crystal & system & method & remark & result \\
\hline
free-standing (111) slab of polar orthorhombic (Pca21) Hf$_{0.5}$Zr$_{0.5}$O$_2$ with 8 cation layers & [001] polar axis, Hf and Zr on alternating atomic planes, adsorption of 4 H$_2$O per face plus transfer of 1 H⁺ from the positive to the negative face in each 45 Å² cell & r2SCAN+rVV10 & not checked against measurements; some molecules are loosely bound and turn easily; sensitive to the arrangement of H; the k-mesh can miss a band edge & electron affinity χ of the positively poled surface, referenced to the bulk conduction band minimum 1.82 eV; electron affinity from the bulk CBM at the negative polar surface 0.56 eV \\
a free-standing (101) film of 4 cation layers cut from polar orthorhombic (Pca21) ZrO2 & polar axis c, with 1 × (OH⁻ added on the positive face and H⁺ added on the negative face) per 37 Å² cell & HSE06 on r2SCAN+rVV10 geometries & not checked against measurements; sensitive to the arrangement of H; the k-mesh can miss a band edge & electron affinity χ of the positively poled surface, referenced to the bulk conduction band minimum 1.56 eV; electron affinity from the bulk CBM at the negative polar surface 1.74 eV \\
free-standing (110) slab of polar orthorhombic (Pca21) HfO$_2$ with 8 cation layers & polar c axis, 1 O adsorbed as peroxide per 36 Å² cell on each surface & r2SCAN+rVV10 & not checked against measurements; the k-mesh can miss a band edge & electron affinity (EA) from the bulk conduction band minimum, higher-vacuum-level face 3.55 eV; bulk-referenced electron affinity (lower-vacuum-level side) 1.72 eV \\